C11b NbSi2 (I4/mmm), +4.5% shear strain between [100] and [001]; r2SCAN+SOC; density of states within about 0.2 eV of the Fermi level: 0.291 states/eV per atom; mean Fermi velocity: 7.244 10⁵ m/s
Ge2Si2C (Imm2, No. 44); HSE06; density of states within about 0.2 eV of the Fermi level: 0.033 states/eV per atom
ordered Mo0.5W0.5Pt2 (C2/m, No. 12), biaxially strained by -0.8% in the (100) plane; vdW-DF-C09; density of states within about 0.2 eV of the Fermi level: 0.570 states/eV per atom
Pt3Se4Te2 (Cm, No. 8), at 4.5 gigapascals; rev-vdW-DF2; density of states within about 0.2 eV of the Fermi level: 0.343 states/eV per atom
B20 CrGe, +0.75% [111] uniaxial strain; N12; density of states within about 0.2 eV of the Fermi level: 1.063 states/eV per atom; spin polarisation near the Fermi level: 26.43 %; largest spin moment on one atom: 0.743 μB
Ru2RhNi2Ga5 (R-3m, No. 166), +1% [0001] uniaxial strain; r2SCAN; density of states within about 0.2 eV of the Fermi level: 0.388 states/eV per atom; energy relative to the unstrained cell: 0.839 meV/atom; uniaxial stress, positive in tension: 2.182 GPa
CaMgPd2Si2 (P-3m1, No. 164), +1% [11-20] uniaxial strain; PBEsol; density of states within about 0.2 eV of the Fermi level: 0.423 states/eV per atom; energy relative to the unstrained cell: 0.882 meV/atom; uniaxial stress, positive in tension: 1.404 GPa
NbAg2 (Immm); r2SCAN; density of states within about 0.2 eV of the Fermi level: 0.454 states/eV per atom; shear modulus (Hill average): 31.26 GPa; Young's modulus (Hill average): 87.55 GPa; Poisson's ratio (Hill average): 0.400; longitudinal speed of sound in a polycrystal: 4.349 km/s; transverse speed of sound in a polycrystal: 1.774 km/s
PdPt2NiGe2 (P3m1, No. 156); OFR2; density of states within about 0.2 eV of the Fermi level: 0.379 states/eV per atom
MgTiPd4 (Cmmm); HSE12; density of states within about 0.2 eV of the Fermi level: 0.357 states/eV per atom
SnMoSe3Te (Pm, No. 6); M06-SX; density of states within about 0.2 eV of the Fermi level: 0.218 states/eV per atom
NbAlF3 (Pm-3m, No. 221); r2SCAN-L; density of states within about 0.2 eV of the Fermi level: 1.355 states/eV per atom
ordered Ti1.5Hf1.5V (Immm, No. 71); PBEsol; density of states within about 0.2 eV of the Fermi level: 1.824 states/eV per atom
CoIr3Ga4 (Im-3m, No. 229); LDA; density of states within about 0.2 eV of the Fermi level: 0.526 states/eV per atom; largest spin moment on one atom: 0.000 μB
ordered ZrTe0.5Se0.5 (P-6m2, No. 187); LDA; density of states within about 0.2 eV of the Fermi level: 0.398 states/eV per atom; mean Fermi velocity: 3.349 10⁵ m/s
Ba2Ag4In3Ga (P-4m2, No. 115); PBEsol (remark: doubtful); density of states within about 0.2 eV of the Fermi level: 0.676 states/eV per atom